Simulation summary

r2SCAN run on BiCl₆Cu₂K (space group P-1), neutral vacancy on the Cu sublattice (VCu), 30-atom simulation cell finished: computed largest energy gap near the Fermi level = 2.445 eV, computed energy gap between occupied and unoccupied states = 0.017 eV
PET-OMat-S (machine-learned potential) run on Co₄Cu₂Nb₃Ti (space group Amm2) (remark: doubtful: the cell and its end members may not have kept one structure) finished: Ti₂Co₂Cu–Nb₂Co₂Cu mixing energy (P4/mbm endmembers as reference) = 3.968 meV atom⁻¹
PBEsol run on AsB₄P₃ (space group P-43m) finished: refractive index difference ne − no = 0.000
r2SCAN run on Ag₃F₇Ti (space group R3m), vanadium atom occupying a Ti lattice site, 1 out of 4 finished: energy of substitution = 3.01 eV
LDA run on Al5Si (space group P-62m), (10-10) surface, 16.9 Å film finished: electronic density of states near the Fermi level (within about 0.2 eV) = 0.425 states/eV per atom
BEEF-vdW run on La₂Sc(10-10) surface (space group R32), 5.3 Å slab finished: electronic density of states near the Fermi level (within about 0.2 eV) = 1.809 states/eV per atom
LDA run on RuSnU (space group P-62m) finished: electronic density of states near the Fermi level (within about 0.4 eV) = 1.994 states/eV per atom, spin polarization near EF = 54.76 %, largest on-site spin moment = 1.307 μ_B
MACE-MPA-0 (machine-learned potential) run on Cs₃F₆Rh (space group R-3), Ba atom occupying a Cs lattice site (BaCs) (site 1 of 2), 1 out of 9 (remark: doubtful: it relaxed to a cell whose proportions differ from the given one's by over 8%) finished: energy of substitution = -2.40 eV
r²SCAN+rVV10 run on Hf₂NbPd₉ (space group P4/mmm), Zr atom occupying a Hf lattice site (ZrHf), 1 out of 4 finished: electronic density of states near the Fermi level (within about 0.4 eV) = 0.745 states/eV per atom
evGW@r²SCAN run on high-pressure delta-divanadium pentoxide, Hf atom occupying a vanadium lattice site (Hf_V), 25% Hf substitution finished: computed energy gap between occupied and unoccupied states = 2.204 eV
r2SCAN run on AlMg₂Rh₂(1 0 0) surface (space group P4/mbm), 6.3 Å slab finished: mean nearest-neighbour distance = 2.505 angstrom, height difference between the highest and lowest nuclei in the film = 5.092 angstrom, minimum atomic pair distance r_min = 2.355 angstrom
HSE12 run on GePdSe₄, neutral vacancy on the Se sublattice (VSe) (next to 2 Ge and 1 Pd) in a sheet, 36-atom simulation cell (remark: doubtful) finished: computed largest energy gap near the Fermi level = 0.848 eV
PBEsol run on LaTiAlGe2 (space group I-4m2) finished: formation energy per atom = -0.67 eV atom⁻¹
HSE06 run on caesium hydride (CsH) (space group P6₃/mmc), (10-10) facet, 14.9 Å slab finished: ionization potential (IP) = 2.73 eV
PBEsol+DMFT run on C₅Mo₄SiW₂ (space group P3m1), vanadium atom occupying a W lattice site (6-fold site), 25% V substitution finished: largest long-lived d-shell local moment in the paramagnetic state = 0.192 μ_B, maximum instantaneous local moment of a d shell = 1.766 μ_B
r2SCAN run on RhAuCuZn (space group F-43m) finished: a = 6.047 angstrom, density ρ = 12.88 g/cc, mean nearest-neighbour distance = 2.619 angstrom, minimum atomic pair distance r_min = 2.619 angstrom
r²SCAN+rVV10 run on Ni₂Sc₂Zn (space group Immm) finished: mean atomic volume = 15.5 A^3/atom
LDA run on O₄TaV (space group P2₁/c) finished: mean atomic volume = 10.6 A^3/atom
r2SCAN run on Ag₄Ge₂Sr (space group Cmmm) finished: electronic density of states near the Fermi level (within about 0.2 eV) = 0.324 states/eV per atom
MACE-MPA-0 (machine-learned potential) run on Ni3Co (space group P63/mmc) finished: single-crystal elastic constant C44 = 79.36 GPa, ν_VRH = 0.303, aggregate compressional wave velocity VP = 6.197 km/s, transverse elastic wave velocity in the polycrystal = 3.292 km/s, Debye temperature derived from elastic moduli = 493.5 K
LDA run on Ba2Ag3In4Ga (space group C222), Mg substituting for In (site 3 of 3), 1 in 12 finished: electronic density of states near the Fermi level (within about 0.4 eV) = 0.546 states/eV per atom
PBEsol run on scheelite-type scandium orthovanadate(1 0 1) surface, 8.8 Å slab finished: ionization potential (IP) = 6.55 eV
PBEsol run on GeNb, (001) film, approximately 10 Å thick, with Mn on the outermost Nb sites finished: mean nearest-neighbour distance = 2.593 angstrom, height difference Δz between the highest and lowest atoms = 8.200 angstrom, minimum distance d_min from a substitution site to any atom in the rest of the slab = 2.496 angstrom
AM05 run on A15 trimolybdenum silicide (space group Pm-3n), Bi atom occupying a Mo lattice site (BiMo), 1 out of 24 finished: electronic density of states near the Fermi level (within about 0.4 eV) = 0.527 states/eV per atom
r2SCAN run on Al₂BaTe₄(1 0 0) surface (space group P4/nbm), 12.7 Å slab finished: ionization potential (IP) = 5.71 eV
PET-MAD-S 1.6 (machine-learned potential) run on Hf₃Rh₂Ta(1 1 0) surface (space group P4/mmm), 9.2 Å slab finished: surface energy σ = 1.99 J/m^2
r2SCAN run on O₅PRh (space group C2/c), neutral vacancy on the Rh sublattice (VRh), 28-atom simulation cell finished: average displacement of first-nearest-neighbor atoms away from the defect site = 0.105 angstrom, maximum displacement of a host atom from its unrelaxed position = 0.293 angstrom
r2SCAN run on FeMnTa₂ (space group P4/mmm) finished: magnetic moment = 0.22 μB per atom
HSE06 run on Cd₃Mg₂Se₃Te₂(11-20) surface (space group R3m), 4.4 Å slab finished: computed Eg = 3.11 eV
r2SCAN run on Hg₈Mg₂S₂SeTe₇ (space group Pm) finished: MgHg₄SSe₄–MgHg₄STe₄ mixing energy (R3m endmembers as reference) = -11.21 meV atom⁻¹
vdW-DF-cx run on BaFeO₈S₂ (space group P-3) finished: largest on-site spin moment = 3.594 μ_B
HSE06 run on CdPbRb₂ (space group Cmcm), Bi atom occupying a Pb lattice site (BiPb), 1 out of 8 (remark: doubtful) finished: energy of substitution = -0.59 eV